Calculated properties

* Cu3AgCl4 (I-42m, tetragonal), +0.8% biaxial strain in the (001) plane: r²SCAN+D4 volume 20.6 Å³/atom